Calculated properties

formula & system & method & remark & result \\
\hline
the aqueous cleavage of the Hf-O bond of HfF3-OSi(OH)3 (a cluster model of a silicate of Hf) by HF & 3 further explicit waters, etchant at 1 mol/L, a path on which the metal first binds the new group & LC-ωPBE-D3(BJ)/SMD//B3LYP-D4 & this method missed its lab check; in ωB97M-V/SMD it lies below a neighboring minimum, so is no barrier from that side; includes the metal's uptake of water; the metal may hold too few waters; forms with a further bridge, which can be much lower, were left out & Gibbs energy ΔG of transition state 2 (transfer of hydrogen) relative to the infinitely separated reactants at 25 °C -84.6 kJ mol⁻¹ \\
aqueous cleavage of the Si-Cl bond of Si(SiH3)3-Cl (a cluster model of silicon after a halogen's etch) by HO2⁻ (keeping its O-O bond) & associative attack at 1 molar etchant, with 3 more water molecules included explicitly & PBE0-D3(BJ)/SMD//B3LYP-D4 & this method missed its lab check; no saddle was found, so a constrained structure stands in for it; in ωB97M-V/SMD it lies below a neighboring minimum, so is no barrier from that side & Gibbs free energy change ΔG on going from the separated reactants to the second TS (Si–Cl scission) at 25 °C -47.3 kJ mol⁻¹ \\
aqueous Si-O scission with F⁻ as the etching species (Si(OSiH$_{3}$)F$_{2}$-OSiH$_{3}$ cluster for SiO$_{2}$) & no further explicit solvent waters, etchant at 1 M, associative pathway & DLPNO-CCSD(T)/CBS//B3LYP-D4 plus ωB97M-V/SMD solvation & this method missed its lab check; no saddle was found, so a constrained structure stands in for it; in ωB97M-V/SMD it lies below a neighboring minimum, so is no barrier from that side; with so few waters the separated reactants lie too high, so the etchant seems too reactive & Gibbs free energy change ΔG on going from the separated reactants to the second TS (Si–O scission) at 25 °C 23.6 kJ mol⁻¹ \\
H$_{3}$PO$_{4}$-induced Ti–N bond rupture in the oxidized titanium nitride surface model TiF$_{3}$-NHTi(OH)$_{3}$ under aqueous conditions & 3 additional explicit water molecules, 1 M etchant, pathway in which the metal first binds the incoming group & r²SCAN-D4/SMD//B3LYP-D4 & this method missed its lab check; no saddle was found, so a constrained structure stands in for it; includes the metal's uptake of water; the metal may hold too few waters; forms with a further bridge, which can be much lower, were left out & Gibbs free energy change ΔG on going from the separated reactants to the second TS (Ti–N scission) at 25 °C -75.5 kJ mol⁻¹ \\
H$_{3}$O⁺-promoted acid hydrolysis of the Si-Br bond of the halogen-etched Si model cluster Si(SiH$_{3}$)$_{3}$-Br in water & associative attack at 1 molar etchant, with 4 more water molecules included explicitly & ωB97M-V/SMD//B3LYP-D4 & this method missed its lab check; in ωB97M-V/SMD it lies below a neighboring minimum, so is no barrier from that side; probably too high, as the hydronium must stay beside the bond & ΔG(TS2, Si–Br cleavage + H transfer) vs. separated reactants at 25 °C 41.0 kJ mol⁻¹ \\
acid hydrolysis of the Ge–O bond in the GeO$_{2}$ cluster model Ge(OH)$_{3}$-OGe(OH)$_{3}$ by aqueous H$_{3}$O⁺ & associative attack at 1 molar etchant, with 2 more water molecules included explicitly & r²SCAN-D4/SMD//B3LYP-D4 & this method missed its lab check; in ωB97M-V/SMD it lies below a neighboring minimum, so is no barrier from that side; probably too high, as the hydronium must stay beside the bond & Gibbs energy ΔG of transition state 2 (transfer of hydrogen) relative to the infinitely separated reactants at 25 °C 34.0 kJ mol⁻¹; TS3 free energy vs. free reactants (H transfer with Ge-O bond rupture, 25 °C) 32.5 kJ mol⁻¹ \\
H$_{2}$O$_{2}$-mediated cleavage of the Hf–N bond in aqueous solution (O–O bond preserved, oxidised hafnium nitride surface modelled as a Hf(OH)$_{3}$-NHHf(OH)$_{3}$ cluster) & 3 additional explicit water molecules, 1 M etchant, pathway in which the metal first binds the incoming group & LC-ωPBE-D3(BJ)/SMD//B3LYP-D4 & this method missed its lab check; in ωB97M-V/SMD it lies below a neighboring minimum, so is no barrier from that side; includes the metal's uptake of water; the metal may hold too few waters; forms with a further bridge, which can be much lower, were left out & Gibbs energy ΔG of transition state 2 (transfer of hydrogen) relative to the infinitely separated reactants at 25 °C -169.9 kJ mol⁻¹; ΔG(TS3, H transfer) vs. separated reactants at 25 °C -194.4 kJ mol⁻¹ \\
aqueous HCl etching of the Hf–O bond of Hf(OH)$_{3}$-OZr(OH)$_{3}$ (cluster model of doped/mixed HfO$_{2}$) & with 3 extra waters treated explicitly, 1 mol L⁻¹ preassembled etchant, metal first coordinates the incoming group & r²SCAN-D4/SMD//B3LYP-D4 & this method missed its lab check; includes the metal's uptake of water; the metal may hold too few waters; forms with a further bridge, which can be much lower, were left out & Gibbs free energy change ΔG on going from the separated reactants to the second TS (Hf–O scission) at 25 °C -67.2 kJ mol⁻¹ \\
neutral Ge–Si bond hydrolysis in Ge(SiH$_{3}$)(OH)$_{2}$–SiH$_{3}$ (SiGe cluster model) in water & direct mechanism in pure water, no adduct, 2 extra explicit H2O & ωB97M-V/C-PCM//B3LYP-D4 & this method missed its lab check; in ωB97M-V/SMD it lies below a neighboring minimum, so is no barrier from that side & G(TS2, 2 H transfers) − G(separated reactants) at 25 °C 157.9 kJ mol⁻¹ \\
the aqueous cleavage of the In-P bond of InCl2(H2O)-PH2 (a cluster model of InP) by HF & 3 further explicit waters, etchant at 1 mol/L, a path on which the metal first binds the new group & r²SCAN-D4/SMD//B3LYP-D4 & this method missed its lab check; no saddle was found, so a constrained structure stands in for it; includes the metal's uptake of water; the metal may hold too few waters & G$_{rel}$(TS2) at 25 °C (In–F bond making, isolated reactants = 0) 43.6 kJ mol⁻¹ \\
aqueous cleavage of the Si-O bond of Si(OSi(OH)3)2F-OSi(OH)3 (a cluster model of SiO2) by OH⁻ & associative attack at 1 molar etchant, with 3 more water molecules included explicitly & PBE0-D3(BJ)/SMD//B3LYP-D4 & this method missed its lab check; in ωB97M-V/SMD it lies below a neighboring minimum, so is no barrier from that side & Gibbs energy ΔG of transition state 2 (transfer of hydrogen) relative to the infinitely separated reactants at 25 °C 0.2 kJ mol⁻¹ \\
the aqueous cleavage of the Si-P bond of SiH2(OH)-PH2 (a cluster model of phosphorus-doped silicon) by acid hydrolysis with H3O⁺ & 3 further explicit waters, etchant at 1 mol/L, direct path with no adduct & LC-ωPBE-D3(BJ)/SMD//B3LYP-D4 & this method missed its lab check; no saddle was found, so a constrained structure stands in for it; probably too high, as the hydronium must stay beside the bond & Gibbs energy of the second transition state relative to the separated reactants (Si-O forms, Si-P breaks and H transfer, 25 °C) 56.3 kJ/mol \\
Si–Si bond cleavage by aqueous OH⁻ at the (111)-like SiH-Si corner site of the H-terminated Si10 cage cluster & associative attack at 1 molar etchant, with 3 more water molecules included explicitly & r²SCAN-D4/SMD//B3LYP-D4 & this method missed its lab check; no saddle was found, so a constrained structure stands in for it; in ωB97M-V/SMD it lies below a neighboring minimum, so is no barrier from that side & relative Gibbs energy of TS2 (Si-Si cleavage, 25 °C, separated reactants = 0) 30.4 kJ mol⁻¹ \\
the aqueous cleavage of the Si-O bond of SiF3-OSiH3 (a cluster model of SiO2) by water & 4 further explicit waters, in pure water, associative path & r²SCAN-D4/SMD//B3LYP-D4 & this method missed its lab check; in ωB97M-V/SMD it lies below a neighboring minimum, so is no barrier from that side & Gibbs energy ΔG of transition state 2 (transfer of hydrogen) relative to the infinitely separated reactants at 25 °C -2.1 kJ mol⁻¹ \\
aqueous cleavage of the Si-O bond of Si(OH)F2-OH by HF2⁻ with NH4⁺ & associative route in 1 M pre-associated etchant with 3 extra explicit solvent waters & DLPNO-CCSD(T)/CBS//B3LYP-D4 plus ωB97M-V/SMD solvation & this method missed its lab check; in ωB97M-V/SMD it lies below a neighboring minimum, so is no barrier from that side & Gibbs energy ΔG of transition state 2 (transfer of hydrogen) relative to the infinitely separated reactants at 25 °C 14.1 kJ mol⁻¹ \\
acid hydrolysis of the Si–O bond in the SiO$_{2}$ cluster model Si(OH)$_{2}$F-OSi(OH)$_{3}$ by aqueous H$_{3}$O⁺ & associative attack at 1 molar etchant, with 4 more water molecules included explicitly & LC-ωPBE-D3(BJ)/SMD//B3LYP-D4 & this method missed its lab check; in ωB97M-V/SMD it lies below a neighboring minimum, so is no barrier from that side; probably too high, as the hydronium must stay beside the bond & Gibbs energy ΔG of transition state 2 (transfer of hydrogen) relative to the infinitely separated reactants at 25 °C 50.4 kJ mol⁻¹ \\